Simulation summary

Fe2CoPd intermetallic [P4/mmm] by r²SCAN => magnetic moment 2.1 μB/atom
VSe [Cmcm], +3% biaxial strain in the (001) plane by PBE+U => magnetic moment 0.0 μB/atom
MnAu2 intermetallic [I4/mmm], at 10 GPa by AM05 => magnetic moment 1.3 μB/atom [experimental value: MnAu2 (tetragonal, I4/mmm) at ambient pressure: saturation moment per atom = 1.13 μB (in a saturating field, field-induced ferromagnetic state, fields up to 300 kOe, pulsed-field magnetization)]
NbNiSi [F-43m], on the lattice of MoNiSi by PBE => magnetic moment 0.0 μB/atom
CdMnS2 (cadmium manganese sulfide) [Cm], +1.6% uniaxial strain along [100] by PBEsol => magnetic moment 1.2 μB/atom
spinel CdCr2O4 [Fd-3m] by r²SCAN => magnetic moment 0.9 μB/atom
La2FeAlO6 (lanthanum iron aluminum oxide) [R-3], +3% biaxial strain in the (0001) plane, other dimensions held by PBEsol (remark: doubtful) => magnetic moment 0.2 μB/atom
Co5Ag6Cu intermetallic [P3m1], -2.4% biaxial strain in the (10-10) plane by r²SCAN => magnetic moment 0.8 μB/atom
Fe4Co3Pt [P4/mmm] by RPBE => magnetic moment 2.1 μB/atom
Mn2Co4GeSb [R-3m], -3% biaxial strain in the (0001) plane, other dimensions held by LDA => magnetic moment 1.2 μB/atom
Cr2V4O13 (chromium vanadium oxide) [Fmmm] by PBE+U => magnetic moment 0.3 μB/atom
FePtNi [P3m1], -2% biaxial strain in the (0001) plane by PW91 => magnetic moment 1.2 μB/atom
NaTlMnO4 [Cmcm] by PBE+U => magnetic moment 0.0 μB/atom
calcite-type CrBO3 by PBEsol => magnetic moment 0.0 μB/atom
PbRu2SnO6 (lead ruthenium tin oxide) [P4/mmm] by r2SCAN+rVV10 (remark: doubtful) => magnetic moment 0.4 μB/atom
spinel GeNi2O4 by RPBE => magnetic moment 0.6 μB/atom
V4MnSb2 (vanadium manganese antimonide) [I4/mcm] by PBE => magnetic moment 0.0 μB/atom
Mn2PbSn2 [Cmce] by PBE => magnetic moment 1.3 μB/atom
KLi7Mn2O6 [C2/m] by r²SCAN => magnetic moment 0.0 μB/atom
V3Pt5C2 (vanadium platinum carbide) [P4/mbm] by PBE => magnetic moment 0.0 μB/atom
T′-Nd2CuO4 [I4/mmm] by r²SCAN => magnetic moment 0.8 μB/atom
Fe2Zn2C [Cmcm] by PBE => magnetic moment 0.3 μB/atom
CrMn2GaN [P4/mmm] by PBE => magnetic moment 0.4 μB/atom
Dy2Hf2O7 pyrochlore by PBEsol => magnetic moment 0.9 μB/atom
Zr3VN [Cmcm], on the lattice of Zr3AlN by optB88-vdW => magnetic moment 0.4 μB/atom
SrFeO2 [P4/mmm], spins ferromagnetic by WC => magnetic moment 0.8 μB/atom
Fe6GaBi intermetallic [P-6m2], spins alternating (0001) planes by PBE => magnetic moment 0.0 μB/atom
CaCr2O4 spinel, spins ferromagnetic by revPBE+U => magnetic moment 0.9 μB/atom
Na6MnO4 (sodium manganese oxide) [P63mc] by r²SCAN => magnetic moment 0.5 μB/atom
FeB-type MnB [Pnma] by PBEsol => magnetic moment 0.9 μB/atom [experimental value: saturation moment per atom = 0.915 μB (FeB type)]
RbVF5 (rubidium vanadium fluoride) [Pmc21] by PBE+U => magnetic moment 0.0 μB/atom
Sr2RuNbO6 (strontium ruthenium niobium oxide) [I4/m] by TPSS => magnetic moment 0.1 μB/atom